At the HSE06, on the structure from r2SCAN level, GdFe3O6 (Pnma) shows a high-frequency dielectric constant (HSE06) of 5.30. At the HSE06, on the structure from r2SCAN level, monoclinic CaO4Sr (C2/m, monoclinic) shows a high-frequency dielectric constant (HSE06) of 3.01. At the HSE06, on the structure from r2SCAN level, orthorhombic O4SnTi (Pnc2, orthorhombic) shows a high-frequency dielectric constant (HSE06) of 4.70. At the HSE06, on the structure from r2SCANh level, monoclinic Cs3Ge3Hf2LuO16Te (Cm, monoclinic) shows a high-frequency dielectric constant (HSE06) of 2.46.